Computed values

## free-standing (110) slab of tetragonal (P42/nmc) ZrO2 with 6 cation layers, Miller indices referred to a 3.6 × 3.6 × 5.2 Å cell, 2 H2O adsorbed per 26 Å² surface cell on each side
r²SCAN on r²SCAN+rVV10 geometries results
remark: not checked against measurements
E_rel w.r.t. monoclinic P21/c bulk and H2O(g) at 0 K: 9.4 meV per cation
bulk energy of the parent phase with respect to monoclinic P21/c bulk: 79.8 meV per cation

## free-standing (101) slab of tetragonal (P42/nmc) Hf0.5Zr0.5O2 with 2 cation layers, 4 H2O adsorbed on each side of the slab per 45 Å² cell, Hf and Zr on alternating planes, indexed to a 3.6 × 3.6 × 5.2 Å bulk cell
one-shot HSE06 on r²SCAN+rVV10 orbitals and geometries results
remark: not checked against measurements
E_rel w.r.t. monoclinic P21/c bulk and H2O(g) at 0 K: -23.9 meV per cation
bulk energy of the parent phase with respect to monoclinic P21/c bulk: 125.9 meV per cation

## isolated slab with 8 metal-atom layers built from bulk P21/c HfO2 in the (110) orientation, after adsorption of 1 H2O per 38 Å² on each of the two surfaces
LDA on r²SCAN+rVV10 geometries results
remark: not checked against measurements
E_rel w.r.t. monoclinic P21/c bulk and H2O(g) at 0 K: 224.5 meV per cation